First-principles data

## nitrided SiO₂ on the (0001) and (000-1) faces of 4H-SiC, C atom (bonded to 2 H at 1.08 to 1.10 Å and 2 Si at 1.94 to 1.98 Å; bonded to the added H; 0.7 Å into the amorphous SiO2 from the interface at the Si face (0001) of 4H-SiC) at interstitial H (charge +1; 1.6 Å into the amorphous SiO2 from the interface at the Si face (0001) of 4H-SiC) in a stack
HSE06 ΔSCF results
remark: atoms' shifts narrowly missed their lab check; one small model of the interface
core-level C 1s binding-energy shift (relative to the same atom without the defect): 0.41 eV

## aqueous oxidation of the Si-H bond of Si(SiH3)(NH2)(OH)-H (a cluster model of silicon with nitrogen) by H2O2, 3 more waters included explicitly, 1 mol dm⁻³ etchant, oxidation proceeds stepwise
ωB97M-V/SMD//B3LYP-D4 results
remark: this method missed its lab check; probably overstates the barrier, as another protonated group would leave first; probably too high, as this functional overestimates saddles with a long O-O bond
Gibbs energy barrier at 25 °C (largest rise from the reactants or any minimum reached first): 90.2 kJ/mol
log10 of the Eyring rate per bond in s⁻¹ (25 °C, 1 mol/L of etchant): -3.0
log10 of the second-order Eyring rate constant per bond in L mol⁻¹ s⁻¹ (25 °C, dilute limit): -0.7

## AlN₂Ti (space group I4₁/amd), oxygen trapped by the nitrogen vacancy, O next to 3 Al and 3 Ti, including the vacancy's formation, O taken from H2O with release of H2, removed N referred to the pure element
PBEsol on rescaled r2SCAN geometries results
remark: not checked against measurements
solution energy (without zero-point energy): 0.95 eV
solution energy (with zero-point energy from r2SCAN): 0.73 eV

## gas-phase dissociation SiMe2(OSiMe3)2⁺ → (CH3)2SiOSi(CH3)2OSi(CH3)3 + CH3⁺, parent molecule: octamethyltrisiloxane
ωB97M-V//ωB97X-D3(BJ) results
remark: not checked against measurements
dissociation energy at 0 K: 4.91 eV